Compound; Functional; Remark; Result
gas-phase reaction NbF4(OtBu) → NbF4 + OtBu; a collision-limit estimate on CCSD(T)//PBE0-D3(BJ); not checked against measurements; "common logarithm of an upper bound on the high-pressure-limit rate constant in s⁻¹ at 200 °C -25.8; common logarithm of an upper bound on the high-pressure-limit rate constant in s⁻¹ at 300 °C -17.9; common logarithm of an upper bound on the high-pressure-limit rate constant in s⁻¹ at 400 °C -12.3"
cyclo[CH(SiCl)CHCHCHCH](ads) → C5H5(ads) + SiCl(ads) over Si-terminated TaSi₂ (101̄2); optB88-vdW//rev-vdW-DF2; not checked against measurements; ΔEr (each adsorbed species calculated separately) -0.04 eV